Relaxed structures from a DFT study of the reaction N-SiHCl2* + NH2 → N-SiHCl(NH2)* + Cl (ligand's substitution by a radical; following N-H* + SiHCl3 → N-SiHCl2* + HCl; the grafted Si is bonded to one NH of the surface) on β-Si3N4(0001) with 6.0 NH2 and 6.0 NH per nm²

They can include metastable forms and reference structures, such as a clean host or a free molecule. Learned potentials proposed many of the starting structures, and made any amorphous part.

A slab (Cl2H47N70Si46, net moment 1 μB), relaxed in r2SCAN+rVV10 with the first 60 atoms held:
165
Lattice="13.1581 0 0 -6.5791 11.3953 0 0 0 27.5" pbc="T T F"
H 10.907 0.976 6
H 6.859 1.361 6
H 1.971 1.461 6
H 4.328 4.775 6
H 0.28 5.159 6
H 8.55 5.26 6
H -2.251 8.573 6
H 6.859 8.958 6
H 1.971 9.058 6
H 4.546 1.866 6.36
H -0.657 2.727 6.36
H 9.268 3.005 6.359
H -2.033 5.664 6.36
H 5.922 6.525 6.36
H 2.69 6.803 6.359
H 4.546 9.463 6.36
H -0.657 10.323 6.36
H -3.89 10.602 6.359
N 8.772 0 7.197
Si 10.487 0.212 7.197
Si 7.731 1.378 7.197
Si 1.52 2.207 7.197
N -0.203 2.392 7.197
N 4.609 2.426 7.197
N 8.752 2.779 7.197
N 2.193 3.798 7.197
Si 3.908 4.011 7.197
Si 1.152 5.177 7.197
Si 8.099 6.006 7.197
N -1.97 6.225 7.197
N 6.376 6.19 7.197
N 2.173 6.577 7.197
N -4.386 7.597 7.197
Si -2.672 7.809 7.197
Si 7.731 8.975 7.197
Si 1.52 9.804 7.197
N -0.203 9.989 7.197
N 4.609 10.023 7.197
N -4.406 10.375 7.197
N 4.386 0 8.649
N 10.985 1.02 8.649
N 1.97 1.372 8.649
N 6.782 1.406 8.649
Si 5.059 1.591 8.649
Si -1.152 2.42 8.649
Si 9.251 3.586 8.649
N -2.193 3.798 8.649
N 4.406 4.818 8.649
N 0.203 5.205 8.649
N 8.549 5.171 8.649
Si -1.52 5.39 8.649
Si 5.427 6.218 8.649
Si 2.672 7.384 8.649
N 4.386 7.597 8.649
N -2.173 8.617 8.649
N 1.97 8.969 8.649
N 6.782 9.003 8.649
Si 5.059 9.188 8.649
Si -1.152 10.017 8.649
Si -3.908 11.183 8.649
Si 10.494 0.201 10.105
Si 7.741 1.387 10.101
Si 1.507 2.212 10.104
N -0.219 2.392 10.094
N 4.612 2.413 10.086
N 8.761 2.793 10.093
N 2.191 3.801 10.112
Si 3.911 4.001 10.106
Si 1.159 5.191 10.106
Si 8.085 6.008 10.105
N -1.962 6.211 10.094
N 6.359 6.189 10.095
N 2.18 6.598 10.103
N -4.388 7.598 10.12
Si -2.668 7.797 10.105
Si 7.734 8.986 10.108
Si 1.511 9.802 10.117
N -0.216 9.984 10.091
N 4.617 10.008 10.1
N -4.406 10.391 10.094
N 2.195 11.394 10.113
N 6.793 1.41 11.54
Si 5.072 1.574 11.542
N 10.984 1.006 11.551
N 1.959 1.386 11.552
Si -1.162 2.409 11.566
Si 9.248 3.602 11.563
N -2.193 3.797 11.644
N 4.399 4.802 11.553
N 0.217 5.206 11.553
N 8.544 5.182 11.551
Si -1.504 5.381 11.561
Si 5.411 6.203 11.563
Si 2.672 7.408 11.576
N 4.389 7.598 11.648
N -2.174 8.601 11.552
N 1.956 8.987 11.583
N 6.795 9.011 11.561
Si 5.073 9.184 11.574
Si -1.169 10.009 11.553
Si -3.916 11.203 11.56
N -2.201 11.389 11.62
N -0.14 2.42 12.926
N 4.553 2.447 12.89
N 8.735 2.731 12.929
N 6.438 6.214 12.919
N -2.017 6.258 12.927
N 2.169 6.514 12.931
N -0.167 10.036 12.917
N 4.564 10.065 12.942
N -4.423 10.331 12.931
Si 10.471 0.244 13.039
Si 7.704 1.366 13.034
Si 1.556 2.217 13.037
Si 1.14 5.151 13.038
Si 8.129 6.012 13.027
Si -2.676 7.833 13.033
Si 7.72 8.96 13.041
Si 3.909 4.018 13.053
Si 1.523 9.83 13.077
N 8.768 0.014 13.151
N 2.202 3.806 13.159
N -4.379 7.603 13.173
H 9.467 2.705 13.641
H -2.386 5.63 13.64
H 4.315 1.839 13.668
H -0.503 3.029 13.659
H 6.052 6.795 13.661
H 4.345 9.474 13.742
H -3.716 10.365 13.663
H -0.555 10.627 13.651
H 2.725 6.669 13.772
N 10.906 1.163 14.415
N 6.692 1.311 14.411
N 2.099 1.4 14.444
N 0.139 5.087 14.434
N 8.682 5.187 14.43
H 1.498 8.02 14.435
N -2.23 8.72 14.436
N 4.478 4.667 14.503
H -0.522 5.845 14.533
N 6.759 8.868 14.455
N 1.847 8.971 14.519
H 11.883 1.319 14.607
H 6.113 2.106 14.635
H 8.365 4.247 14.614
H 5.451 4.916 14.585
H -1.253 8.878 14.638
H 1.722 0.496 14.683
H 6.06 9.539 14.73
H 3.895 5.204 15.141
H 7.148 0.941 15.24
H 10.396 0.895 15.252
H 2.22 1.984 15.26
H 0.704 5.041 15.278
H 8.723 5.733 15.278
H 7.192 8.444 15.261
H -2.733 8.474 15.278
Si 2.39 9.163 16.151
Cl 2.644 6.609 16.251
N 4.104 9.22 16.36
H 4.528 8.332 16.586
Cl 2.142 11.314 16.577
H 4.442 9.953 16.967
H 1.402 8.801 17.172

A slab (Cl2H47N70Si46, net moment 1 μB), relaxed in r2SCAN+rVV10 with the first 60 atoms held:
165
Lattice="13.1581 0 0 -6.5791 11.3953 0 0 0 27.5" pbc="T T F"
H 10.907 0.976 6
H 6.859 1.361 6
H 1.971 1.461 6
H 4.328 4.775 6
H 0.28 5.159 6
H 8.55 5.26 6
H -2.251 8.573 6
H 6.859 8.958 6
H 1.971 9.058 6
H 4.546 1.866 6.36
H -0.657 2.727 6.36
H 9.268 3.005 6.359
H -2.033 5.664 6.36
H 5.922 6.525 6.36
H 2.69 6.803 6.359
H 4.546 9.463 6.36
H -0.657 10.323 6.36
H -3.89 10.602 6.359
N 8.772 0 7.197
Si 10.487 0.212 7.197
Si 7.731 1.378 7.197
Si 1.52 2.207 7.197
N -0.203 2.392 7.197
N 4.609 2.426 7.197
N 8.752 2.779 7.197
N 2.193 3.798 7.197
Si 3.908 4.011 7.197
Si 1.152 5.177 7.197
Si 8.099 6.006 7.197
N -1.97 6.225 7.197
N 6.376 6.19 7.197
N 2.173 6.577 7.197
N -4.386 7.597 7.197
Si -2.672 7.809 7.197
Si 7.731 8.975 7.197
Si 1.52 9.804 7.197
N -0.203 9.989 7.197
N 4.609 10.023 7.197
N -4.406 10.375 7.197
N 4.386 0 8.649
N 10.985 1.02 8.649
N 1.97 1.372 8.649
N 6.782 1.406 8.649
Si 5.059 1.591 8.649
Si -1.152 2.42 8.649
Si 9.251 3.586 8.649
N -2.193 3.798 8.649
N 4.406 4.818 8.649
N 0.203 5.205 8.649
N 8.549 5.171 8.649
Si -1.52 5.39 8.649
Si 5.427 6.218 8.649
Si 2.672 7.384 8.649
N 4.386 7.597 8.649
N -2.173 8.617 8.649
N 1.97 8.969 8.649
N 6.782 9.003 8.649
Si 5.059 9.188 8.649
Si -1.152 10.017 8.649
Si -3.908 11.183 8.649
Si 10.498 0.198 10.108
Si 7.744 1.392 10.102
Si 1.501 2.213 10.101
N -0.226 2.388 10.099
N 4.622 2.419 10.085
N 8.764 2.796 10.096
N 2.19 3.803 10.112
Si 3.913 4.001 10.108
Si 1.158 5.194 10.106
Si 8.082 6.003 10.105
N -1.959 6.209 10.098
N 6.358 6.186 10.099
N 2.178 6.596 10.099
N 8.77 7.595 10.112
Si -2.666 7.793 10.102
Si 7.734 8.986 10.109
Si 1.507 9.803 10.108
N -0.217 9.983 10.088
N 4.623 10.009 10.102
N -4.407 10.39 10.087
N 2.197 11.393 10.121
N 1.953 1.39 11.547
N 6.806 1.41 11.548
Si 5.085 1.572 11.534
N -2.181 8.598 11.549
Si -1.184 10.009 11.535
Si -3.909 11.214 11.537
N 4.381 0.002 11.587
N 10.977 0.994 11.57
Si -1.168 2.402 11.571
Si 9.25 3.608 11.564
N 4.4 4.793 11.567
N 0.227 5.222 11.565
N 8.535 5.186 11.561
Si -1.497 5.388 11.569
Si 5.406 6.201 11.564
Si 2.676 7.408 11.562
N 4.388 7.596 11.611
N 1.948 8.982 11.571
N 6.806 9.011 11.57
Si 5.084 9.175 11.569
N -2.189 3.8 11.652
N -0.149 2.409 12.938
N 4.561 2.418 12.894
N 8.749 2.72 12.926
N 6.413 6.229 12.935
N -2.008 6.267 12.937
N 2.211 6.515 12.938
N 4.539 10.028 12.94
N -0.182 10.051 12.892
N -4.386 10.346 12.903
Si 10.463 0.21 13.049
Si 7.71 1.363 13.045
Si 1.55 2.209 13.035
Si 1.167 5.16 13.036
Si 8.107 6.025 13.035
Si -2.688 7.836 13.039
Si 1.499 9.816 13.046
Si 3.913 3.981 13.057
Si 7.748 8.995 13.065
N 2.201 3.798 13.15
N -4.391 7.604 13.151
N 2.178 11.389 13.199
H 4.271 1.795 13.643
H 9.459 2.729 13.657
H -0.504 3.043 13.655
H -2.36 5.644 13.663
H 2.85 6.687 13.718
H -3.706 10.414 13.654
H -0.602 10.545 13.674
H 5.919 6.559 13.769
H 4.439 9.421 13.757
N 10.917 1.101 14.446
N 2.105 1.4 14.441
N 6.732 1.357 14.437
N 0.181 5.113 14.445
N 8.646 5.196 14.443
H 1.491 7.943 14.355
N -2.26 8.721 14.442
N 1.761 8.917 14.472
H 11.894 1.306 14.595
H 6.07 2.087 14.642
H 8.321 4.255 14.608
N 4.489 4.517 14.562
H 5.498 4.523 14.648
H -0.454 5.881 14.607
N 6.986 9.217 14.565
H 6.453 10.074 14.645
H 1.764 0.489 14.703
H -1.303 8.849 14.732
H 4.16 5.373 15.003
H 6.43 8.484 14.999
H 2.281 1.986 15.245
H -2.871 8.606 15.238
H 10.471 0.793 15.3
H 7.044 0.87 15.264
H 0.693 4.9 15.292
H 8.601 5.747 15.29
Cl 4.504 7.514 15.454
Si 1.951 9.304 16.116
H 3.029 10.299 16.294
Cl 0.25 10.354 16.811
H 2.722 7.344 17.113
N 1.887 7.914 17.091
H 1.439 7.987 17.991

A slab (ClH47N70Si46), relaxed in r2SCAN+rVV10 with the first 60 atoms held:
164
Lattice="13.1581 0 0 -6.5791 11.3953 0 0 0 27.5" pbc="T T F"
H 10.907 0.976 6
H 6.859 1.361 6
H 1.971 1.461 6
H 4.328 4.775 6
H 0.28 5.159 6
H 8.55 5.26 6
H -2.251 8.573 6
H 6.859 8.958 6
H 1.971 9.058 6
H 4.546 1.866 6.36
H -0.657 2.727 6.36
H 9.268 3.005 6.359
H -2.033 5.664 6.36
H 5.922 6.525 6.36
H 2.69 6.803 6.359
H 4.546 9.463 6.36
H -0.657 10.323 6.36
H -3.89 10.602 6.359
N 8.772 0 7.197
Si 10.487 0.212 7.197
Si 7.731 1.378 7.197
Si 1.52 2.207 7.197
N -0.203 2.392 7.197
N 4.609 2.426 7.197
N 8.752 2.779 7.197
N 2.193 3.798 7.197
Si 3.908 4.011 7.197
Si 1.152 5.177 7.197
Si 8.099 6.006 7.197
N -1.97 6.225 7.197
N 6.376 6.19 7.197
N 2.173 6.577 7.197
N -4.386 7.597 7.197
Si -2.672 7.809 7.197
Si 7.731 8.975 7.197
Si 1.52 9.804 7.197
N -0.203 9.989 7.197
N 4.609 10.023 7.197
N -4.406 10.375 7.197
N 4.386 0 8.649
N 10.985 1.02 8.649
N 1.97 1.372 8.649
N 6.782 1.406 8.649
Si 5.059 1.591 8.649
Si -1.152 2.42 8.649
Si 9.251 3.586 8.649
N -2.193 3.798 8.649
N 4.406 4.818 8.649
N 0.203 5.205 8.649
N 8.549 5.171 8.649
Si -1.52 5.39 8.649
Si 5.427 6.218 8.649
Si 2.672 7.384 8.649
N 4.386 7.597 8.649
N -2.173 8.617 8.649
N 1.97 8.969 8.649
N 6.782 9.003 8.649
Si 5.059 9.188 8.649
Si -1.152 10.017 8.649
Si -3.908 11.183 8.649
Si 10.492 0.201 10.103
Si 7.736 1.387 10.104
Si 1.504 2.207 10.103
N -0.221 2.391 10.097
N 4.618 2.412 10.096
N 8.76 2.79 10.094
N 2.192 3.798 10.132
Si 3.914 3.997 10.102
Si 1.159 5.188 10.101
Si 8.087 6.011 10.099
N -1.962 6.213 10.095
N 6.361 6.19 10.094
N 2.182 6.59 10.094
N -4.385 7.6 10.128
Si -2.665 7.799 10.103
Si 7.738 8.989 10.103
Si 1.504 9.803 10.104
N -0.22 9.988 10.096
N 4.618 10.011 10.095
N -4.399 10.39 10.095
N 2.192 11.392 10.132
Si 9.247 3.608 11.546
N 4.384 0.001 11.649
N 10.982 1.003 11.559
N 1.948 1.375 11.558
N 6.798 1.416 11.559
Si 5.079 1.585 11.558
Si -1.167 2.407 11.559
N 4.411 4.8 11.555
N 0.216 5.222 11.556
N 8.54 5.184 11.552
Si -1.504 5.389 11.556
Si 5.418 6.205 11.554
Si 2.672 7.401 11.552
N 4.389 7.598 11.649
N -2.168 8.6 11.558
N 1.947 8.971 11.562
N 6.797 9.014 11.558
Si 5.079 9.185 11.555
Si -1.165 10.007 11.557
Si -3.914 11.198 11.558
N -2.193 3.801 11.652
N -0.159 2.428 12.942
N 4.564 2.451 12.938
N 8.73 2.736 12.918
N 6.423 6.214 12.936
N -2.015 6.255 12.938
N 2.198 6.505 12.936
N -0.159 10.024 12.936
N 4.567 10.058 12.931
N -4.408 10.322 12.939
Si 10.468 0.225 13.028
Si 7.712 1.369 13.038
Si 1.537 2.205 13.022
Si 3.899 4.02 13.017
Si 1.146 5.154 13.016
Si 8.117 6.01 13.015
Si -2.678 7.83 13.027
Si 7.722 8.96 13.026
Si 1.533 9.816 13.024
N 8.765 0.006 13.194
N 2.194 3.794 13.182
N -4.383 7.597 13.185
H 4.151 1.818 13.622
H -0.483 3.124 13.613
H -2.399 5.619 13.634
H 2.991 6.391 13.572
H 6.086 6.896 13.616
H -3.652 10.282 13.623
H -0.525 10.658 13.642
H 9.333 2.931 13.706
H 4.244 9.427 13.66
H 1.857 7.898 14.187
N 2.097 1.374 14.428
N 4.329 4.936 14.418
N 0.146 5.101 14.426
N 8.646 5.168 14.439
N -2.244 8.727 14.434
N 2.007 8.89 14.4
N 6.725 8.877 14.432
N 10.995 0.933 14.515
H 11.939 1.3 14.503
N 6.767 1.359 14.456
H 1.787 0.422 14.564
H 6.033 2.025 14.622
H 5.304 5.157 14.557
H -0.498 5.869 14.558
H -1.273 8.929 14.621
H 6.07 9.619 14.633
H 8.161 4.308 14.659
H 10.381 1.584 14.983
H 7.038 0.823 15.266
H 2.038 1.906 15.285
H 3.888 4.639 15.277
H 0.655 4.909 15.278
H 8.674 5.763 15.257
H -2.729 8.467 15.281
H 7.194 8.575 15.273
H 3.892 10.832 15.803
Si 2.179 9.19 16.054
N 3.57 10.084 16.422
H 2.182 7.915 16.801
Cl 0.441 10.147 16.795
H 3.752 10.322 17.386

A slab (ClH47N70Si46), relaxed in r2SCAN+rVV10 with the first 60 atoms held:
164
Lattice="13.1581 0 0 -6.5791 11.3953 0 0 0 27.5" pbc="T T F"
H 10.907 0.976 6
H 6.859 1.361 6
H 1.971 1.461 6
H 4.328 4.775 6
H 0.28 5.159 6
H 8.55 5.26 6
H -2.251 8.573 6
H 6.859 8.958 6
H 1.971 9.058 6
H 4.546 1.866 6.36
H -0.657 2.727 6.36
H 9.268 3.005 6.359
H -2.033 5.664 6.36
H 5.922 6.525 6.36
H 2.69 6.803 6.359
H 4.546 9.463 6.36
H -0.657 10.323 6.36
H -3.89 10.602 6.359
N 8.772 0 7.197
Si 10.487 0.212 7.197
Si 7.731 1.378 7.197
Si 1.52 2.207 7.197
N -0.203 2.392 7.197
N 4.609 2.426 7.197
N 8.752 2.779 7.197
N 2.193 3.798 7.197
Si 3.908 4.011 7.197
Si 1.152 5.177 7.197
Si 8.099 6.006 7.197
N -1.97 6.225 7.197
N 6.376 6.19 7.197
N 2.173 6.577 7.197
N -4.386 7.597 7.197
Si -2.672 7.809 7.197
Si 7.731 8.975 7.197
Si 1.52 9.804 7.197
N -0.203 9.989 7.197
N 4.609 10.023 7.197
N -4.406 10.375 7.197
N 4.386 0 8.649
N 10.985 1.02 8.649
N 1.97 1.372 8.649
N 6.782 1.406 8.649
Si 5.059 1.591 8.649
Si -1.152 2.42 8.649
Si 9.251 3.586 8.649
N -2.193 3.798 8.649
N 4.406 4.818 8.649
N 0.203 5.205 8.649
N 8.549 5.171 8.649
Si -1.52 5.39 8.649
Si 5.427 6.218 8.649
Si 2.672 7.384 8.649
N 4.386 7.597 8.649
N -2.173 8.617 8.649
N 1.97 8.969 8.649
N 6.782 9.003 8.649
Si 5.059 9.188 8.649
Si -1.152 10.017 8.649
Si -3.908 11.183 8.649
Si 10.492 0.201 10.103
Si 7.738 1.39 10.103
Si 1.505 2.208 10.103
N -0.22 2.392 10.096
N 4.618 2.414 10.095
N 8.761 2.791 10.094
N 2.192 3.799 10.131
Si 3.914 3.998 10.102
Si 1.158 5.189 10.103
Si 8.086 6.007 10.102
N -1.962 6.212 10.095
N 6.361 6.191 10.094
N 2.182 6.59 10.094
N -4.386 7.597 10.132
Si -2.665 7.797 10.102
Si 7.739 8.987 10.102
Si 1.504 9.803 10.102
N -0.22 9.988 10.094
N 4.616 10.01 10.095
N -4.399 10.39 10.095
N 2.193 11.393 10.133
N 4.383 0.004 11.645
N 10.988 1.002 11.558
N 1.951 1.378 11.557
N 6.797 1.419 11.557
Si 5.078 1.589 11.557
Si -1.163 2.408 11.559
Si 9.245 3.601 11.557
N 10.964 3.798 11.649
N 4.411 4.801 11.555
N 0.215 5.224 11.558
N 8.531 5.175 11.556
Si -1.506 5.385 11.556
Si 5.418 6.205 11.556
Si 2.672 7.398 11.553
N 4.389 7.598 11.65
N -2.169 8.601 11.556
N 1.944 8.968 11.561
N 6.797 9.017 11.557
Si 5.078 9.185 11.554
Si -1.169 10.01 11.551
Si -3.914 11.201 11.556
N -0.156 2.422 12.939
N 4.572 2.456 12.939
N 8.749 2.727 12.938
N -2.023 6.249 12.936
N 6.424 6.22 12.936
N 2.197 6.512 12.942
N -0.165 10.035 12.931
N 4.563 10.055 12.934
N -4.404 10.323 12.938
Si 10.474 0.233 13.024
Si 7.717 1.367 13.029
Si 1.539 2.209 13.022
Si 3.901 4.022 13.021
Si 1.144 5.157 13.021
Si 8.117 6.007 13.021
Si -2.683 7.824 13.018
Si 7.724 8.962 13.022
Si 1.524 9.82 13.013
N 8.771 0 13.188
N 2.196 3.799 13.18
N -4.387 7.598 13.187
H 4.178 1.824 13.634
H 9.5 2.689 13.627
H -0.498 3.092 13.627
H -2.438 5.617 13.62
H 2.992 6.391 13.575
H 6.079 6.891 13.622
H 4.226 9.416 13.647
H -3.653 10.287 13.626
H -0.504 10.723 13.604
H 1.865 7.903 14.229
N 10.909 1.134 14.428
N 6.732 1.281 14.435
N 2.099 1.38 14.43
N 4.33 4.941 14.417
N 0.145 5.105 14.428
N 8.676 5.176 14.429
N -2.221 8.721 14.426
N 1.961 8.906 14.415
N 6.722 8.898 14.431
H -0.523 5.856 14.532
H -1.231 8.902 14.519
H 1.78 0.432 14.57
H 11.885 1.341 14.579
H 6.092 2.032 14.641
H 8.362 4.227 14.568
H 5.303 5.153 14.579
H 6.096 9.674 14.595
H 10.451 0.841 15.279
H 7.185 0.904 15.258
H 2.038 1.919 15.282
H 3.844 4.709 15.271
H 0.662 4.97 15.287
H 8.622 5.713 15.283
H -2.609 8.355 15.286
H 7.214 8.646 15.277
Si 2.303 9.337 16.006
H 3.623 9.965 16.25
H 0.173 10.24 16.493
N 1.154 10.436 16.637
Cl 2.395 7.534 17.058
H 1.3 10.812 17.564

A slab (ClH47N70Si46), relaxed in r2SCAN+rVV10 with the first 60 atoms held:
164
Lattice="13.1581 0 0 -6.5791 11.3953 0 0 0 27.5" pbc="T T F"
H 10.907 0.976 6
H 6.859 1.361 6
H 1.971 1.461 6
H 4.328 4.775 6
H 0.28 5.159 6
H 8.55 5.26 6
H -2.251 8.573 6
H 6.859 8.958 6
H 1.971 9.058 6
H 4.546 1.866 6.36
H -0.657 2.727 6.36
H 9.268 3.005 6.359
H -2.033 5.664 6.36
H 5.922 6.525 6.36
H 2.69 6.803 6.359
H 4.546 9.463 6.36
H -0.657 10.323 6.36
H -3.89 10.602 6.359
N 8.772 0 7.197
Si 10.487 0.212 7.197
Si 7.731 1.378 7.197
Si 1.52 2.207 7.197
N -0.203 2.392 7.197
N 4.609 2.426 7.197
N 8.752 2.779 7.197
N 2.193 3.798 7.197
Si 3.908 4.011 7.197
Si 1.152 5.177 7.197
Si 8.099 6.006 7.197
N -1.97 6.225 7.197
N 6.376 6.19 7.197
N 2.173 6.577 7.197
N -4.386 7.597 7.197
Si -2.672 7.809 7.197
Si 7.731 8.975 7.197
Si 1.52 9.804 7.197
N -0.203 9.989 7.197
N 4.609 10.023 7.197
N -4.406 10.375 7.197
N 4.386 0 8.649
N 10.985 1.02 8.649
N 1.97 1.372 8.649
N 6.782 1.406 8.649
Si 5.059 1.591 8.649
Si -1.152 2.42 8.649
Si 9.251 3.586 8.649
N -2.193 3.798 8.649
N 4.406 4.818 8.649
N 0.203 5.205 8.649
N 8.549 5.171 8.649
Si -1.52 5.39 8.649
Si 5.427 6.218 8.649
Si 2.672 7.384 8.649
N 4.386 7.597 8.649
N -2.173 8.617 8.649
N 1.97 8.969 8.649
N 6.782 9.003 8.649
Si 5.059 9.188 8.649
Si -1.152 10.017 8.649
Si -3.908 11.183 8.649
Si 10.492 0.201 10.103
Si 7.738 1.39 10.103
Si 1.505 2.207 10.103
N -0.22 2.392 10.095
N 4.617 2.413 10.095
N 8.761 2.792 10.094
N 2.192 3.798 10.132
Si 3.914 3.998 10.101
Si 1.158 5.187 10.102
Si 8.086 6.007 10.103
N -1.962 6.212 10.095
N 6.361 6.191 10.094
N 2.182 6.589 10.093
N -4.386 7.598 10.132
Si -2.665 7.798 10.104
Si 7.739 8.987 10.101
Si 1.504 9.803 10.103
N -0.22 9.987 10.095
N 4.616 10.01 10.095
N -4.399 10.389 10.094
N 2.192 11.393 10.133
Si 2.671 7.398 11.55
N 4.385 0.002 11.645
N 10.99 1.001 11.557
N 1.95 1.376 11.557
N 6.797 1.422 11.556
Si 5.079 1.586 11.556
Si -1.164 2.408 11.558
Si 9.246 3.601 11.558
N -2.193 3.799 11.648
N 4.411 4.802 11.555
N 0.215 5.223 11.557
N 8.531 5.175 11.557
Si -1.507 5.386 11.557
Si 5.419 6.206 11.556
N 4.388 7.597 11.65
N -2.168 8.6 11.558
N 1.946 8.967 11.562
N 6.794 9.018 11.556
Si 5.076 9.185 11.554
Si -1.166 10.007 11.557
Si -3.912 11.2 11.555
N -0.157 2.423 12.938
N 4.564 2.452 12.936
N 8.753 2.725 12.937
N 6.423 6.221 12.937
N -2.018 6.252 12.938
N 2.198 6.506 12.937
N -0.163 10.027 12.938
N 4.554 10.051 12.936
N -4.402 10.322 12.937
Si 10.472 0.236 13.026
Si 7.718 1.368 13.029
Si 1.537 2.206 13.021
Si 3.899 4.019 13.016
Si 1.142 5.153 13.018
Si 8.119 6.006 13.022
Si -2.679 7.826 13.025
Si 7.728 8.959 13.015
Si 1.528 9.821 13.015
N 8.767 0.001 13.184
N 2.194 3.796 13.182
N -4.387 7.597 13.185
H 4.163 1.819 13.626
H 9.501 2.684 13.628
H -0.502 3.091 13.626
H -2.428 5.62 13.624
H 2.993 6.387 13.57
H 6.078 6.89 13.624
H 4.175 9.41 13.627
H -3.641 10.27 13.615
H -0.507 10.7 13.623
H 1.835 7.89 14.163
N 10.903 1.131 14.432
N 6.723 1.299 14.426
N 2.1 1.376 14.427
N 4.334 4.934 14.419
N 0.148 5.106 14.428
N 8.677 5.176 14.429
N -2.249 8.73 14.43
N 1.987 8.88 14.401
N 6.719 8.918 14.428
H 6.109 9.718 14.533
H 1.802 0.421 14.558
H 11.878 1.348 14.572
H 6.062 2.038 14.604
H 8.369 4.225 14.572
H 5.315 5.13 14.557
H -0.517 5.856 14.554
H -1.278 8.959 14.588
H 10.471 0.758 15.271
H 7.145 0.942 15.271
H 2.042 1.907 15.285
H 3.895 4.624 15.275
H 0.65 4.916 15.285
H 8.637 5.712 15.283
H -2.694 8.431 15.286
H 7.239 8.745 15.279
Si 2.022 9.136 16.064
H 4.229 9.929 16.253
N 3.292 10.192 16.524
H 2.03 7.805 16.716
Cl 0.332 10.074 16.849
H 3.29 10.557 17.465

A slab (ClH47N70Si46), relaxed in r2SCAN+rVV10 with the first 60 atoms held:
164
Lattice="13.1581 0 0 -6.5791 11.3953 0 0 0 27.5" pbc="T T F"
H 10.907 0.976 6
H 6.859 1.361 6
H 1.971 1.461 6
H 4.328 4.775 6
H 0.28 5.159 6
H 8.55 5.26 6
H -2.251 8.573 6
H 6.859 8.958 6
H 1.971 9.058 6
H 4.546 1.866 6.36
H -0.657 2.727 6.36
H 9.268 3.005 6.359
H -2.033 5.664 6.36
H 5.922 6.525 6.36
H 2.69 6.803 6.359
H 4.546 9.463 6.36
H -0.657 10.323 6.36
H -3.89 10.602 6.359
N 8.772 0 7.197
Si 10.487 0.212 7.197
Si 7.731 1.378 7.197
Si 1.52 2.207 7.197
N -0.203 2.392 7.197
N 4.609 2.426 7.197
N 8.752 2.779 7.197
N 2.193 3.798 7.197
Si 3.908 4.011 7.197
Si 1.152 5.177 7.197
Si 8.099 6.006 7.197
N -1.97 6.225 7.197
N 6.376 6.19 7.197
N 2.173 6.577 7.197
N -4.386 7.597 7.197
Si -2.672 7.809 7.197
Si 7.731 8.975 7.197
Si 1.52 9.804 7.197
N -0.203 9.989 7.197
N 4.609 10.023 7.197
N -4.406 10.375 7.197
N 4.386 0 8.649
N 10.985 1.02 8.649
N 1.97 1.372 8.649
N 6.782 1.406 8.649
Si 5.059 1.591 8.649
Si -1.152 2.42 8.649
Si 9.251 3.586 8.649
N -2.193 3.798 8.649
N 4.406 4.818 8.649
N 0.203 5.205 8.649
N 8.549 5.171 8.649
Si -1.52 5.39 8.649
Si 5.427 6.218 8.649
Si 2.672 7.384 8.649
N 4.386 7.597 8.649
N -2.173 8.617 8.649
N 1.97 8.969 8.649
N 6.782 9.003 8.649
Si 5.059 9.188 8.649
Si -1.152 10.017 8.649
Si -3.908 11.183 8.649
N 8.771 -0.001 10.134
Si 10.492 0.202 10.103
Si 7.738 1.391 10.104
Si 1.505 2.208 10.102
N -0.219 2.392 10.095
N 4.619 2.413 10.096
N 8.76 2.792 10.095
N 2.193 3.798 10.131
Si 3.914 3.998 10.102
Si 1.158 5.188 10.102
Si 8.086 6.006 10.103
N -1.962 6.212 10.094
N 6.361 6.19 10.095
N 2.182 6.589 10.094
N -4.386 7.596 10.131
Si -2.665 7.798 10.103
Si 7.739 8.986 10.101
Si 1.505 9.804 10.101
N -0.22 9.988 10.094
N 4.617 10.011 10.095
N -4.4 10.389 10.095
N 4.384 0.003 11.646
N 10.988 1.005 11.557
N 1.95 1.377 11.557
N 6.798 1.419 11.559
Si 5.078 1.587 11.558
Si -1.164 2.411 11.557
Si 9.246 3.601 11.559
N -2.194 3.8 11.648
N 4.412 4.801 11.556
N 0.215 5.221 11.557
N 8.53 5.175 11.558
Si -1.506 5.387 11.556
Si 5.418 6.205 11.556
Si 2.67 7.398 11.552
N -2.171 8.601 11.557
N 1.949 8.969 11.557
N 6.795 9.013 11.556
Si 5.076 9.184 11.552
Si -1.167 10.008 11.553
Si -3.913 11.2 11.556
N 4.388 7.597 11.651
N -0.156 2.428 12.936
N 4.567 2.453 12.941
N 8.755 2.722 12.94
N 6.424 6.22 12.938
N -2.019 6.253 12.936
N 2.19 6.51 12.937
N -0.159 10.028 12.929
N 4.566 10.056 12.929
N -4.405 10.323 12.939
Si 10.481 0.234 13.025
Si 7.723 1.363 13.028
Si 1.537 2.209 13.021
Si 3.899 4.022 13.018
Si 1.142 5.155 13.02
Si 8.12 6.007 13.023
Si -2.68 7.827 13.023
Si 7.724 8.96 13.017
Si 1.531 9.817 13.012
N 2.195 3.797 13.181
N -4.387 7.599 13.188
N 2.197 11.392 13.194
H 4.157 1.82 13.626
H 9.505 2.681 13.63
H -0.496 3.101 13.623
H -2.421 5.621 13.626
H 2.974 6.412 13.585
H 6.076 6.883 13.627
H -3.648 10.278 13.62
H -0.506 10.69 13.622
H 4.232 9.428 13.652
H 1.776 7.912 14.257
N 10.924 1.13 14.432
N 6.726 1.287 14.433
N 2.098 1.38 14.428
N 4.335 4.937 14.422
N 0.146 5.103 14.429
N 8.678 5.177 14.429
N -2.236 8.725 14.43
N 1.973 8.904 14.412
N 6.722 8.919 14.44
H 11.906 1.348 14.53
H 1.791 0.428 14.566
H 6.065 2.032 14.592
H 8.374 4.225 14.574
H 5.318 5.118 14.567
H -0.508 5.862 14.554
H -1.253 8.909 14.575
H 6.136 9.732 14.58
H 10.567 0.713 15.283
H 7.204 1.016 15.281
H 2.038 1.916 15.283
H 3.888 4.629 15.275
H 0.659 4.936 15.285
H 8.649 5.713 15.284
H -2.668 8.399 15.284
H 7.266 8.734 15.274
H 4.537 8.766 15.948
Si 2.249 9.355 16.013
N 3.922 9.466 16.344
H 1.647 10.642 16.423
Cl 1.309 7.918 17.206
H 4.229 9.715 17.273
